{"compound": "single Mn atom adsorbed on Nb(110)", "method": "transition-state theory on PBEsol with r2SCAN+rVV10's prefactor", "remark": "the same calculation in r2SCAN+rVV10 missed its lab check on barriers", "hop frequency per pathway in the easiest direction at 25 °C [s⁻¹]": 4.6e+07, "hop frequency per pathway in the easiest direction at 100 °C [s⁻¹]": 4e+08, "hop frequency per pathway in the easiest direction at 250 °C [s⁻¹]": 4.7e+09, "hop frequency per pathway in the easiest direction at 400 °C [s⁻¹]": 1.8e+10}
{"compound": "low quartz (SiO2)", "system": "S–Sn defect pair (S_O–Sn_Si), charge -1, spin 1/2, about C1 symmetry, nucleus: O with 1 Si at 1.58 Å and 1 Sn at 1.98 Å, 1.98 Å from the atom with the most spin", "method": "r2SCAN on HSE06 geometries", "remark": "in a test radical the isotropic part was over 25% off the all-electron value", "a_iso(¹⁷O) [MHz]": -37.4, "anisotropic ¹⁷O hyperfine coupling constant b (A∥ = a + 2b) [MHz]": -5.69}
{"compound": "reaction MoCp(CO)2(NO)* → Mo(CO)2(NO)* + (Cp)* on Mo(110) precovered with 6.8 O per nm²", "system": "periodic surface cell of 1.75 square nanometres", "method": "harmonic transition-state theory on r2SCAN+rVV10//rev-vdW-DF2", "remark": "the same calculation in rev-vdW-DF2 missed its lab check on clean surfaces' barriers; an adsorbed state may be short-lived; DFT didn't follow the whole path; the saddle is mainly another motion than the bond's breaking; may be too fast, as any rise to the separated fragments isn't counted", "200 °C forward rate constant, log10(k/s⁻¹)": -24.1, "300 °C forward rate constant, log10(k/s⁻¹)": -17.5, "400 °C forward rate constant, log10(k/s⁻¹)": -12.8}
{"compound": "aqueous [LaCl2(OH)(H2O)4]", "system": "distorted pentagonal bipyramidal, singlet", "method": "ωB97M-V/SMD//B3LYP-D4 with no outer waters", "E_HOMO [eV]": -9.855, "LUMO level (possibly a diffuse orbital) [eV]": 0.386, "ΔE_solv (continuum model) [kJ/mol]": -224.6, "dipole moment μ [D]": 12.70}
{"compound": "am-HfO2 with a surface F concentration of 6.7 at./nm²", "system": "surface O atom (bonded to H and 3 Hf; 3.3 Å below the adsorbate-free surface's top heavy atom) beside reacted HBr (split into Br (on Hf) and H (on O)), adsorbed at an areal density of 0.84/nm²", "method": "PBEsol ΔSCF on r2SCAN+rVV10 geometries", "remark": "its lab check passed, but had no case like this; one small patch, and a learned potential made the glass; the surface is metastable, as it has a lower form; other products may be lower", "binding energy Eb of the oxygen 1s level with respect to the vacuum level of the surface without adsorbates (calibrated to one measured line) [eV]": 537.96, "O 1s chemical shift referenced to the substrate's own O 1s line [eV]": 2.18}
{"compound": "amorphous Ga-Zn oxide (Ga:Zn = 5:1)", "system": "Ga atom (with a share of the trapped electrons; neighbours O at 1.89, 1.95, 2.01 and 2.06 Å; nearest metal Ga at 2.48 Å; 1.63 Å from the defect) at an O vacancy with one H 2.9 Å away (charge -1; as H on metal; the missing O was bonded to 3 Ga; the metals nearest to the vacant site are Ga at 1.6 Å, Ga at 1.6 Å, Ga at 2.1 Å, Ga at 3.4 Å and Ga at 3.4 Å)", "method": "HSE06 on r2SCAN geometries", "remark": "such values missed their lab check; a learned potential made the glass; metals trap two of the electrons", "⁷¹Ga NMR quadrupolar coupling parameter C_Q [MHz]": 20.5, "EFG tensor asymmetry": 0.75}
{"compound": "amorphous Ga-Zn oxide (Ga:Zn = 1:5)", "system": "Zn atom (bonded to 4 O; 3.89 Å from the defect) at an O vacancy holding two H (charge 0; as two H on metals; the missing O was bonded to 1 Ga and 3 Zn; nearest metals Ga at 1.6 Å, Zn at 2.1 Å, Zn at 2.2 Å, Zn at 3.0 Å and Zn at 3.5 Å)", "method": "r²SCAN", "remark": "such values missed their lab check; a learned potential made the glass; includes a lasting rearrangement of the glass", "⁶⁷Zn quadrupolar coupling constant C_Q [MHz]": 23.1, "EFG tensor asymmetry": 0.32}
{"compound": "amorphous phase of In-Ga-Zn-O with 1:1:2 cation stoichiometry", "system": "Zn atom (neighbours O at 1.83, 1.90 and 1.92 Å; nearest metal Zn at 2.84 Å; 2.75 Å from the defect) at an O vacancy (charge +2; the missing O was bonded to 2 In and 2 Zn; nearest metals Zn at 1.8 Å, In at 2.3 Å, In at 2.3 Å, Zn at 2.8 Å and Ga at 3.3 Å)", "method": "r2SCAN ΔSCF", "remark": "not checked against measurements; a learned potential made the glass; without the cell's charged background, about 0.2 eV higher per unit of positive charge", "ΔBE(Zn 2p) relative to the Zn mean in the defect-free film [eV]": 0.75}
{"compound": "wurtzite GaN", "space_group": "P63mc", "system": "Zn on Ga's site next to Zn on Ga's site, charge 0, spin 1, about Cs symmetry, nucleus: N with 2 Ga at 1.93 Å and 2 Zn at 2.06 Å, with the most spin", "method": "PBEsol on HSE06 geometries", "remark": "probably depends on the cell's size", "isotropic ¹⁴N hfcc [MHz]": 5.75, "¹⁴N anisotropic hyperfine constant b (A∥ = a + 2b) [MHz]": 5.52, "e²Qq/h (¹⁴N) [MHz]": 1.09, "local spin population from Voronoi analysis [electrons]": 0.380}
{"compound": "amorphous InGaZnO4 with 6.9 OH per nm²", "system": "band of the Ga-O stretch of O bonded to Ga, Hf, In and Zn (mixed with the Zn-O stretch of O bonded to Ga, Hf, In and Zn; one mode per cell) at the reacting site after the step O-HfCl3* + H2O → O-HfCl2(OH)* + HCl (earlier: HfCl4 binds at O-H and loses Cl as HCl), 1.2 nm² cell", "method": "r2SCAN+rVV10", "remark": "not checked against measurements; one small patch, and a learned potential made the glass; other bonds also changed, which the equation doesn't show; the product may have lower forms", "infrared intensity per cell for polarization perpendicular to the surface [km/mol]": 1.3}
{"compound": "the gas-phase protolysis Ti(CH3)Cl3 + N2H4 → Ti(NH2NH)(CH3)Cl2 + HCl", "method": "ωB97M-V//ωB97X-D3(BJ)", "remark": "this method missed its lab check on activation energies; the saddle lies below the separated products", "enthalpy barrier at 298 K with respect to the free reactants on the singlet potential energy surface [kJ/mol]": 4.7}
{"compound": "rutile (TiO2)", "system": "substitutional Co on the Ti site (Co_Ti), charge -1, spin 2, approx. D2h", "method": "DD-PBE0 on HSE06 geometries", "remark": "the ground state is unsure", "total net spin on cobalt atoms [electrons]": 3.10, "total net spin on oxygen atoms [electrons]": 0.82, "total net spin on titanium atoms [electrons]": 0.08}
{"compound": "Si_2O≡Si dangling bond near the Si(001)/HfSiO4 interface", "system": "0.7 Å into the Si from interface 1, the upper (001) face of Si against HfSiO4, total charge 0, reaction: among the atoms of Si• + HCl, a step that breaks O-Hf and O-H and forms Si-H and Si-Cl", "method": "r²SCAN", "remark": "one path at one site in one model; a more direct path may be much lower; not checked against measurements", "relative energy of the transition state (zero: separated neutral dangling bond and HCl gas molecule) [eV]": 1.03}
{"compound": "MgZnO2(Pmc21):Si_Mg 12.5%, 2.6×10²¹ cm⁻³", "system": "ordered-alloy model, periodic arrangement of neutral dopant atoms, cell size and shape as in the undoped r2SCAN bulk", "method": "r²SCAN", "remark": "not checked against measurements", "mean linear strain ε_lin if the fixed-cell constraint were released [%]": 0.445, "linear strain along a after variable-cell relaxation [%]": -0.351, "lattice strain along b if the cell were freed [%]": 0.482, "relative change in lattice parameter c on relaxing the cell [%]": 1.204, "linear lattice strain per unit dopant concentration [Å³]": 1.68, "calculated lattice-strain contribution to the doping-induced band gap change [eV]": -0.067}
{"compound": "one zirconium atom incorporated on the iridium sublattice of IrSi at 0.6 Å below the silicon-terminated (011) face", "system": "b < a < c setting, Zr relaxes off-site", "method": "r2SCAN+rVV10 on rescaled rev-vdW-DF2 geometries", "remark": "the same calculation in rev-vdW-DF2 missed its lab check on pure metals", "substitution energy of Zr for Ir relative to bulk Zr and bulk Ir [eV]": -0.11}
{"compound": "Ge", "space_group": "Fd-3m, No. 227", "system": "interstitial silver atom at a 90° Shockley partial dislocation, Burgers vector 1/6⟨112⟩, line along ⟨110⟩, glide plane (111), core structure: glide set, with the double-period reconstruction, one defect per 16.1 Å of line", "method": "r²SCAN", "remark": "this method missed its lab check in Si", "defect–dislocation interaction energy at defect charge q = +1, with attraction counted as positive [eV]": 0.96}
{"compound": "InP", "system": "substitutional Sr on the In site (Sr_In), charge -1, defect conc. 1E20 cm-3, w/o free-carrier scattering", "method": "r2SCAN + T-matrix and Boltzmann transport", "remark": "this method missed its lab check on dopants that give free carriers", "LTC at 300 K with the defect modelled solely by its mass difference ΔM [W/(m K)]": 54.1}
{"compound": "amorphous In-Ga oxide (In:Ga = 3:1)", "system": "O atom (neighbours In at 2.11 Å (which has 5 O), In at 2.23 Å (5 O), In at 2.25 Å (6 O), In at 2.30 Å (6 O); 3.38 Å from the defect) at an O vacancy holding one H (charge +1; as H on metal; the missing O was bonded to 4 In; nearest metals In at 2.2 Å, In at 2.3 Å, In at 2.3 Å, In at 2.4 Å and In at 3.6 Å)", "method": "LAK ΔSCF on r2SCAN geometries", "remark": "not checked against measurements; a learned potential made the glass; without the cell's charged background, about 0.2 eV higher per unit of positive charge", "ΔBE(O 1s) relative to the O mean in the defect-free film [eV]": 0.19}
{"compound": "single Bi adatom at an A step (with a square microfacet) of Ir(111)", "method": "PBEsol", "remark": "the same calculation in r2SCAN+rVV10 missed its lab check on barriers", "terrace migration energy for hopping, upper terrace [eV]": 0.264, "diffusion barrier for hopping along the lower step edge [eV]": 0.596, "Ea for step descent by hopping (initial state at the upper step edge) [eV]": 0.201, "EES (hopping), descent saddle relative to terrace saddle [eV]": -0.086}
{"compound": "γ-InSe:P (R3m) with 6.25% of Se replaced by P (1.1 × 10^21 cm^-3)", "system": "bulk vdW solid, neutral dopant array, 3-fold In-coordinated site in the lower half of the layer (z), undoped-host lattice parameters from r2SCAN+rVV10, site point group 3m, SOC off", "method": "HSE06 on r2SCAN+rVV10 geometries", "remark": "this method missed its lab check; another form is close in energy, and other methods may prefer it; the mass is rough, as the band is strongly mixed", "m*_opt (holes) [mₑ]": 0.626, "ωp (unscreened) [eV]": 1.53}
{"compound": "a bilayer of SnSSe (Se-Sn-S from the bottom) on SnSSe (S-Sn-Se from the bottom) in AbC BcA stacking", "system": "sites lettered from the bottom, anions in capitals", "method": "r2SCAN+rVV10", "remark": "not checked against measurements", "E − E(AbC AbC) [meV per unit cell]": 11.16, "interlayer distance between facing atomic planes [angstrom]": 3.259, "frequency of the shearing vibration between rigid layers [cm-1]": 13.9, "interlayer breathing mode frequency in the rigid-layer approximation [cm-1]": 27.8}
{"compound": "wurtzite AlN co-doped with Mg (16.7% of cation sites) and Si (16.7% of cation sites)", "system": "(0001) film, in-plane biaxial strain +1%, a single quasi-random Al32Mg8Si8N48 configuration, best (lowest) unconstrained path found for reversing P in 48 f.u.", "method": "HSE06 on r2SCAN+rVV10 geometries", "calculated bandgap energy (at the transition state) [eV]": 4.15}
{"compound": "AlN", "system": "Be–Zr defect pair (Be_Al–Zr_Al), charge +1, spin 1/2, about C1 symmetry, nucleus: N with 4 Al at 1.89 to 1.90 Å, 2.88 Å from the atom with the most spin", "method": "r2SCAN on HSE06 geometries", "remark": "in a test radical the isotropic part was over 25% off the all-electron value", "isotropic ¹⁴N hfcc [MHz]": 4.78, "¹⁴N anisotropic hyperfine constant b (A∥ = a + 2b) [MHz]": 2.98}
{"compound": "bimolecular gas-phase insertion step GeH2 + SiCl4 → GeH2ClSiCl3", "method": "ωB97X-D3(BJ)", "reaction entropy change ΔS at 298 K and a pressure of 1 bar [J/(mol K)]": -134.8, "ZPE contribution to the enthalpy of reaction [kJ/mol]": 13.9}